Calculations on the (110) surface of La6Co2N [C2/m] (7.5 Å film) with HSE06 (remark: doubtful: it includes the strain energy of another functional's geometry) yield a surface energy of 0.58 J m⁻².
With LDA, we obtain for the (0 0 1) surface plane of MgInBr3 [Pnma] (15.1 Å thick film) (remark: doubtful: it includes the strain energy of another functional's geometry) a surface energy of 0.16 J m⁻².
With BLYP, we obtain for the (1 1 0) surface plane of Sr2OsH6 [Fm-3m] (10.7 Å thick film) (remark: doubtful: it includes the strain energy of another functional's geometry) a surface energy of 0.61 J m⁻².
With PBEsol, we obtain for the (1 0 0) surface plane of Ta3As [I-4] (12.9 Å thick film) a surface energy of 2.54 J m⁻².